{"formula": "gaseous GeCl4(NH3)", "case": "name: amminetetrachlorogermanium", "xc": "ωB97M-V//ωB97X-D3(BJ)", "energy change on geometry relaxation after vertical electron attachment to the neutral (anion breaks into loosely associated fragments) [eV]": -1.30}
{"formula": "methylated amorphous SiO2 as a model for SiOCH, with 2.8 Si–CH3 nm⁻² and 1.4 OH nm⁻²", "case": "reaction O-H* + SiH3(NSi2H6) → O-SiH2(NSi2H6)* + H2, simulation cell cross-section 1.45 nm²", "xc": "optB88-vdW//r2SCAN+rVV10", "remark": "r2SCAN+rVV10 missed its lab check on barriers; one patch of a glass that a learned potential made; the slab may have a lower form", "transition-state energy relative to the adsorbed state [eV]": 1.55, "energy of the transition state with respect to the separated reactants [eV]": 0.77}
{"formula": "wurtzite Al0.75Sc0.25N with Ga on 16.7% of the cation sites", "case": "(0001) film at +2% biaxial strain, one quasi-random Al28Sc12Ga8N48 cell", "xc": "DFT-LDA", "remark": "the same calculation in r2SCAN+rVV10 missed its lab check", "k_t² [%]": 25.2}
{"formula": "amorphous mixed oxide of indium, gallium and zinc in the atomic proportions 1:1:2", "case": "O atom (of a hydroxyl; neighbours Zn at 2.14 Å (which has 5 O), In at 2.18 Å (6 O), In at 2.37 Å (6 O); H at 0.967 Å; 0.97 Å from the defect) at interstitial H (charge +1; as a hydroxyl; nearest metals Zn at 2.5 Å, Zn at 2.6 Å, In at 2.7 Å, In at 2.8 Å and Ga at 2.9 Å)", "xc": "LAK ΔSCF on r2SCAN geometries", "remark": "a learned potential made the glass; includes a lasting rearrangement of the glass; without the cell's charged background, about 0.2 eV higher per unit of positive charge", "ΔEB(O 1s) with respect to the pristine-film O average [eV]": 1.67}
{"formula": "a layer of atomic O on the Al/Rh-terminated RhAl(110) surface", "case": "5.3 O atoms/nm²", "xc": "BEEF-vdW on rescaled rev-vdW-DF2 geometries", "remark": "the same calculation in rev-vdW-DF2 missed its lab check on pure metals", "mean adsorption energy per O atom (O taken from gaseous H2O minus H2, negative if exothermic) [eV]": -0.69}
{"formula": "bare Pt(111) surface", "case": "tricarbonyl(1,3-cyclohexadiene)ruthenium adsorbed, simulation cell cross-section 1.07 nm²", "xc": "r2SCAN+rVV10", "remark": "its electronic state is in doubt; the adsorbed molecule has a nearly broken bond", "shortest distance from the molecule's C to the surface's Pt [Å]": 1.93, "shortest distance from the molecule's Ru to the surface's Pt [Å]": 2.76, "maximum relative elongation of the molecule's Ru–C bonds on adsorption [%]": 27, "q_Bader of the adsorbed molecule [e]": 0.23}
{"formula": "hexagonal LaTiGe3", "sg": "P63/mmc", "case": "r2SCAN-optimized geometry", "xc": "r2SCAN meta-GGA", "resistivity–mean free path product for transport along a, constant-λ approximation [×10⁻¹⁶ Ω m²]": 33.6, "c-axis ρ₀λ figure of merit in the constant-mean-free-path approximation [×10⁻¹⁶ Ω m²]": 31.5, "resistivity-mean free path product ρλ in the constant-λ approximation (from the orientationally averaged conductivity) [×10⁻¹⁶ Ω m²]": 32.9}
{"formula": "fcc Rh Σ5 (310)[001] symmetric tilt grain boundary with Ni segregant", "case": "substitutional solute on the Rh site, 1.09 atoms nm⁻²", "xc": "LDA + Landauer transport", "remark": "the same calculation in r2SCAN missed its lab check on pure metals' clean boundaries; what a magnetic solute adds depends strongly on the functional; the functionals differ on the solute's moment; may not be converged; its magnetic state is unsure", "specific resistance for spin-up electrons [fΩ m²]": 1.07, "specific resistance, ↓ spin channel only [fΩ m²]": 1.07}
{"formula": "reaction Ni(tmeda)* → Ni(CH3N(CH2)CH2CH2N(CH3)CH3)* + H* on Ni/Si-terminated NiSi(111)", "case": "tmeda: tetramethylethylenediamine", "xc": "rev-vdW-DF2", "remark": "this method puts whole depositions too far uphill", "surface reaction energy ΔE, each adsorbate in its own cell [eV]": -0.32}
{"formula": "vacant O site in low-density amorphous InGaZnO4 (mass density 5.24 g/cm³)", "xc": "HISS", "remark": "a learned potential made the glass; not checked against measurements", "σ over samples of E(+2/0), each charge state at its most stable site [eV]": 0.17}
{"formula": "OsAl(110) (CsCl structure type) with a single Cl atom adsorbed per surface supercell", "case": "cell cross-section parallel to the surface: 102 Å²", "xc": "r2SCAN meta-GGA", "remark": "the bare face reconstructs in this cell", "mean length of the Al–Cl bonds joining the added atoms to the substrate [Å]": 2.43, "mean length of the Os–Cl bonds joining the added atoms to the substrate [Å]": 2.52}
{"formula": "amorphous mixed oxide of indium, gallium and zinc in the atomic proportions 2:1:3", "case": "Ga atom (neighbours O at 1.80, 1.85 and 1.89 Å; nearest metal Zn at 2.73 Å; 2.25 Å from the defect) with the most spin in its sphere at an O vacancy holding one H (charge 0; as H on metal; the missing O was bonded to 2 In, 1 Ga and 1 Zn; nearest metals Zn at 2.1 Å, In at 2.2 Å, In at 2.2 Å, Ga at 2.2 Å and Zn at 3.4 Å)", "xc": "HSE06 on r2SCAN geometries", "remark": "a learned potential made the glass; this form is never the stable one in HSE06", "local s spin magnetization inside the PAW sphere [electrons]": 0.055, "atomic p spin population (PAW sphere) [electrons]": 0.092, "nd↑ − nd↓ in the atom's PAW sphere [electrons]": 0.011}
{"formula": "clean TiN(100) surface", "case": "Mo atom (bonded to 6 F, and to N of the surface) of intact adsorbed MoF6, surface coverage 0.86 nm⁻²", "xc": "RPBE ΔSCF on r2SCAN+rVV10 geometries", "remark": "not checked against measurements; less sure for a transition metal in a compound", "ΔEB(Mo 3d5/2) relative to Mo bound to 6 F in MoF6(g), with the adsorbate-free work function φ added to the Fermi-referenced EB [eV]": -10.25}
{"formula": "amorphous mixed oxide of indium, gallium and zinc in the atomic proportions 3:1:2", "case": "O atom (bonded to 2 In, 1 Ga and 1 Zn; 3.45 Å from the defect) at interstitial H (charge -1; as H on metal; nearest metals Zn at 1.6 Å, Zn at 1.7 Å, Ga at 3.1 Å, In at 3.3 Å and In at 3.3 Å)", "xc": "r2SCAN meta-GGA", "remark": "not checked against measurements; a learned potential made the glass; usually not the lowest form at this charge; without the cell's charged background, about 0.2 eV higher per unit of positive charge; with the core hole its sign may differ", "initial-state O 1s binding energy relative to the average for oxygen in the defect-free film [eV]": 0.17, "ΔEB(O 1s, initial state) with respect to the same site in the defect-free cell [eV]": -0.01}
{"formula": "the reaction MoNI2* + H* → MoNI* + HI* on Mo/N-terminated β-Mo2N(001)", "xc": "harmonic transition-state theory on r2SCAN+rVV10//rev-vdW-DF2", "remark": "the same calculation in rev-vdW-DF2 missed its lab check on barriers; only an estimate, as no saddle converged", "log10(kf/s⁻¹) at 200 °C, per site at unit coverages": -8.7, "log10(kf/s⁻¹) at 300 °C, per site at unit coverages": -5.0, "log10(kf/s⁻¹) at 400 °C, per site at unit coverages": -2.4, "300 °C reverse rate constant per site at unit coverages, log10(k/s⁻¹)": 12.1}
{"formula": "cubic NiAl", "sg": "Pm-3m", "case": "substitutional Ru impurity at the Ni site (Ru_Ni), Δμi ≤ 0 and vacancy E_f ≥ 0 as the only bounds on the rich limits, no limits from other compounds", "xc": "optB86b-vdW on r2SCAN geometries", "remark": "not checked against measurements", "solution energy of Ru under Ni-rich conditions, relative to bulk Ru [eV]": 0.08, "solution energy of Ru under Al-rich conditions, relative to bulk Ru [eV]": -0.99}
{"formula": "Co_i (intralayer) in free-standing monolayer 1T-SnS2", "xc": "HSE06 hybrid DFT", "remark": "the same atoms are lower as another defect; a hybrid suits the metal reservoir poorly; not checked against measurements", "neutral-defect formation energy with μ_Co from hcp Co [eV]": 1.24}
{"formula": "amorphous mixed oxide of indium, gallium and zinc in the atomic proportions 10:1:1", "case": "O atom (bonded to 2 In and 2 Zn at 1.91 to 2.21 Å), sample 2, generated by quenching, no defect introduced", "xc": "HSE06 on r2SCAN geometries", "remark": "such values missed their lab check; a learned potential made the glass", "¹⁷O C_Q [MHz]": 2.99}
{"formula": "monoclinic HfO2", "case": "substitutional Bi impurity at the Hf site (Bi_Hf), net charge -1 e", "xc": "r2SCAN meta-GGA", "mean QTAIM charge q(O) of 2 atoms 2.2 Å from the centre of the defect [e]": -1.28, "Bader charge of one O atom 2.3 Å from the defect center [e]": -1.28, "mean QTAIM charge q(O) of 3 atoms 2.4 Å from the centre of the defect [e]": -1.33, "Bader charge of one O atom 2.5 Å from the defect center [e]": -1.34, "Bader charge of one Hf atom 3.3 Å from the defect center [e]": 2.63, "mean QTAIM charge q(Hf) of 5 atoms 3.5 Å from the centre of the defect [e]": 2.65}
{"formula": "amorphous SiBCN containing 8 atomic percent hydrogen (modeled as Si28B24N54C8H10)", "case": "one Ar atom", "xc": "r2SCAN+rVV10", "remark": "not checked against measurements; the glass is a bond-switching model", "5-cell median of the bottleneck energy on the easiest permeation path through the glass, relative to the permeant in vacuum [eV]": 1.52, "gas permeation activation barrier with zero-point vibrational energy (free gas to the highest point on the easiest path through the amorphous matrix, median for 5 cells) [eV]": 1.54}
{"formula": "In-site-doped InAs (F-43m) with 6.6×10²⁰ Ge atoms per cm³ (3.7% of that sublattice)", "case": "periodic dopant array, charge state q = 0, cell fixed to the undoped r2SCAN+rVV10 lattice, no SOC", "xc": "r2SCAN meta-GGA", "remark": "not checked against measurements; one dopant per cell can't show mixed charge states", "number of conduction-band electrons per donor": 1}
{"formula": "gas-phase dissociation GeHMeCl → GeMeCl + H", "xc": "PBE0-D3(BJ)//ωB97X-D3(BJ)", "remark": "not checked against measurements", "ΔE_diss(0 K) [eV]": 1.84}
{"formula": "hexagonal NbSi2", "sg": "P6222", "case": "free-standing (10-10) nanofilm (thickness 0.37 nm), 5 atomic planes, both surfaces truncated at the Si plane 0.66 Å above the next Si plane", "xc": "PBEsol on rescaled r2SCAN geometries", "remark": "not checked against measurements", "energy ΔE above the bulk crystal at T = 0 K with diamond-phase Si as the reservoir for atoms in excess of stoichiometry [eV atom⁻¹]": 0.871, "0 K surface excess energy per nominal area with a diamond-cubic silicon reservoir for off-stoichiometric atoms [J/m^2]": 1.78}
{"formula": "tetragonal Ru2Al3", "sg": "I4/mmm", "case": "substitutional Al on the Ru sublattice paired with a single Ru vacancy", "xc": "r2SCAN meta-GGA", "remark": "this method missed its lab check on diffusion in compounds; uses lower magnetic states in which it wasn't relaxed", "migration barrier perpendicular to the c axis [eV]": 2.52, "activation energy for diffusion in the basal plane (formation + migration), stoichiometric crystal at 300 °C [eV]": 6.13, "basal-plane migration barrier relative to the lowest metastable state on the path [eV]": 1.47, "activation energy for migration along [001] [eV]": 3.27, "activation energy for diffusion along c (formation + migration), stoichiometric crystal at 300 °C [eV]": 6.88}